In2PbMnCl6 (R-3) was studied in MACE-MPA-0 (machine-learned potential), where its lowest optical phonon frequency at Γ (imaginary shown as negative) equals 39.65 cm⁻¹.
Within SevenNet-0+D3(BJ) (machine-learned potential), C5H8N4O4 (Cc) (at 6 GPa) (remark: doubtful: it relaxed to a cell whose proportions differ from the given one's by over 8%) is found to have a lowest optical phonon frequency at Γ (imaginary shown as negative) of 74.23 cm⁻¹.
Within PET-OMat-S (machine-learned potential), Ni5In2Pb (I4/mmm) is found to have a lowest optical phonon frequency at Γ (imaginary shown as negative) of -65.02 cm⁻¹.
LuZn2SbO6 (R3) was studied in MACE-MPA-0 (machine-learned potential), where its lowest optical phonon frequency at Γ (imaginary shown as negative) equals 48.61 cm⁻¹.
Within MACE-MPA-0 (machine-learned potential), La4GeZrO10 (Amm2) is found to have a lowest optical phonon frequency at Γ (imaginary shown as negative) of -206.7 cm⁻¹.
La4RuAg3 (Pmm2) was studied in SevenNet-l3i5 (machine-learned potential), where its lowest optical phonon frequency at Γ (imaginary shown as negative) equals 24.38 cm⁻¹.
C2H5Cl (P2_1/c) was studied in rVV10, where its lowest optical phonon frequency at Γ (imaginary shown as negative) equals 26.45 cm⁻¹.
HfZr3S3Se5 (Cm) was studied in PET-OMat-S+D3(BJ) (machine-learned potential), where its lowest optical phonon frequency at Γ (imaginary shown as negative) equals 30.21 cm⁻¹.